Calculated properties

formula  case  functional  remark  result
Si DB with Si_2O backbonding near the interface of HfO₂/SiO₂/Si(001)  0.6 Å into the Si from interface 1, the upper (001) face of Si against SiO2, total charge 0, reaction: Si-H + NH3 → Si-NH2 + H2  hybrid DFT (HSE06)  one path at one site in one model; not checked against measurements  EIS − [E(neutral passivated site) + E(NH₃, gas)] 0.62 eV; energy of the transition state with respect to a lone neutral passivated site and a free NH₃ molecule 2.05 eV; product-state energy referenced to the isolated neutral passivated defect and gaseous NH₃ 0.61 eV
Si dangling bond back-bonded to three N atoms near the interface of Si₃N₄ on the polar faces of GaN  5.1 Å into the amorphous Si3N4 from interface 2, the N face, (000-1), of GaN against Si3N4, total charge 0, reaction: among the atoms of Si-H + NH3, a step that breaks Si-H, Si-H and N-H and forms Si-H, Si-H and H-N  r2SCAN+rVV10  one path at one site in one model; not checked against measurements  EIS − [E(neutral passivated site) + E(NH₃, gas)] 0.24 eV; product-state energy referenced to the isolated neutral passivated defect and gaseous NH₃ 0.24 eV